Calculations on SnSi₄C₅ [R3m, No. 160] (+1.5% shear, axes [11̄00] and [0001]) with PBE yield a hole eff. mass (directional harmonic avg.) of 0.611 mₑ, a strain energy per atom of 1.014 meV per atom and a shear stress of 1.864 GPa.
With PET-MAD-S 1.6 (machine-learned potential), we obtain for MgZnSe2 [R3m] (+1.5% biaxial strain in the (0001) plane) a strain energy per atom of 3.558 meV per atom and an average in-plane stress (tensile positive) of 1.510 GPa.